the gas-phase reaction SiBr4 + HF → SiFBr3 + HBr was studied in r2SCAN-D4//PBE0-D3(BJ), where its reaction enthalpy at 298 K equals -56.5 kJ/mol.
the gas-phase reaction CH3N(CH3)CH2CHCH2 → N(CH3)2 + CH2CHCH2 was studied in ωB97M(2)//PBE0-D3(BJ) (remark: not checked against measurements), where its reaction enthalpy at 298 K equals 277.0 kJ/mol.
Within PBE0-D3(BJ)//ωB97X-D3(BJ), the gas-phase reaction between RuOF₄ and SiH₃ yielding RuOF₃ and SiH₃F by abstraction (remark: the same calculation in ωB97M-V missed its lab check on transition metals' reaction enthalpies) is found to have a reaction enthalpy at 298 K of -328.1 kJ/mol.
Within ωB97M(2)//PBE0-D3(BJ), the gas-phase reaction GaH2(OiPr) → GaH + iPrOH (remark: not checked against measurements) is found to have a reaction enthalpy at 298 K of 134.2 kJ/mol.
Within ωB97M(2)//PBE0-D3(BJ), the gas-phase reaction CH3OH → CH2OH + H (remark: not checked against measurements) is found to have a reaction enthalpy at 298 K of 401.4 kJ/mol.
the gas-phase silylation RhCp(CO)2 + SiH4 → Rh(SiH3)(CO)2 + CpH was studied in CCSD(T)//ωB97X-D3(BJ) (remark: not checked against measurements), where its reaction enthalpy at 298 K equals 138.7 kJ/mol.
the reaction of In(CH₃)₃ with HCOOH to form In(HCOO)(CH₃)₂ and CH₄ in the gas phase was studied in ωB97M-V//ωB97X-D3(BJ), where its reaction enthalpy at 298 K equals -161.7 kJ/mol, its Gibbs energy of reaction at 100 °C and 1 bar equals -146.6 kJ/mol, its Gibbs energy of reaction at 200 °C and 1 bar equals -142.7 kJ/mol, its Gibbs energy of reaction at 300 °C and 1 bar equals -138.7 kJ/mol and its Gibbs energy of reaction at 400 °C and 1 bar equals -134.7 kJ/mol.
the gas-phase reaction SnMe3(OtBu) → SnMe3(OH) + Me2C=CH2 was studied in r2SCAN-D4//PBE0-D3(BJ) (remark: not checked against measurements), where its reaction enthalpy at 298 K equals 61.5 kJ/mol.
Within CCSD(T)//PBE0-D3(BJ), the gas-phase reaction BMe2(NMe2) → BHMe2 + MeN=CH2 (remark: not checked against measurements) is found to have a reaction enthalpy at 298 K of 226.4 kJ/mol.
the gas-phase abstraction Pt(MeCp)(CH3)3 + H → Pt(MeCp)(CH2)(CH3)2 + H2 was studied in ωB97M-V//ωB97X-D3(BJ) (remark: this method missed its lab check on transition metals' reaction enthalpies), where its reaction enthalpy at 298 K equals -13.8 kJ/mol, its Gibbs energy of reaction at 100 °C and 1 bar equals -21.9 kJ/mol, its Gibbs energy of reaction at 200 °C and 1 bar equals -24.6 kJ/mol, its Gibbs energy of reaction at 300 °C and 1 bar equals -27.4 kJ/mol and its Gibbs energy of reaction at 400 °C and 1 bar equals -30.4 kJ/mol.
Within ωB97M-V//ωB97X-D3(BJ), the gas-phase oxidative addition Rh(acac) + HI → RhH(acac)I (acac: acetylacetonate) (remark: this method missed its lab check on transition metals' reaction enthalpies; a ground state's spin is unsure) is found to have a reaction enthalpy at 298 K of -174.1 kJ/mol, a Gibbs energy of reaction at 100 °C and 1 bar of -115.2 kJ/mol, a Gibbs energy of reaction at 200 °C and 1 bar of -98.8 kJ/mol, a Gibbs energy of reaction at 300 °C and 1 bar of -82.5 kJ/mol and a Gibbs energy of reaction at 400 °C and 1 bar of -66.1 kJ/mol.
Within r2SCAN-D4//PBE0-D3(BJ), the gas-phase reaction Al(EtCp)(CH3)2 → Al(CH3)3 + cyclo[C(CH2)CHCHCHCH] (remark: not checked against measurements) is found to have a reaction enthalpy at 298 K of 154.1 kJ/mol.
the gas-phase reaction SeEt2 + NH3 → SeEt(NH2) + C2H6 was studied in r2SCAN-D4//PBE0-D3(BJ) (remark: not checked against measurements), where its reaction enthalpy at 298 K equals 37.1 kJ/mol.
the gas-phase ligand exchange Rh(C2H4)2(acac) + Al(CH3)3 → Rh(C2H4)2(CH3) + Al(acac)(CH3)2 (acac: acetylacetonate) was studied in PW6B95-D3(BJ)//ωB97X-D3(BJ) (remark: not checked against measurements), where its reaction enthalpy at 298 K equals -91.1 kJ/mol.
Within ωB97M-V//PBE0-D3(BJ), the gas-phase reaction Ga(OtBu) → Ga(OH) + Me2C=CH2 (remark: not checked against measurements) is found to have a reaction enthalpy at 298 K of 57.7 kJ/mol, a Gibbs energy of reaction at 298 K and 1 bar of 10 kJ/mol, a Gibbs energy of reaction at 500 K and 1 bar of -25 kJ/mol and a Gibbs energy of reaction at 700 K and 1 bar of -60 kJ/mol.
Within ωB97M-V//ωB97X-D3(BJ), the gas-phase insertion In(CH3)3 + SiCl2 → In(SiCl2CH3)(CH3)2 is found to have a reaction enthalpy at 298 K of -190.6 kJ/mol, a Gibbs energy of reaction at 100 °C and 1 bar of -129.7 kJ/mol, a Gibbs energy of reaction at 200 °C and 1 bar of -112.7 kJ/mol, a Gibbs energy of reaction at 300 °C and 1 bar of -95.8 kJ/mol and a Gibbs energy of reaction at 400 °C and 1 bar of -78.9 kJ/mol.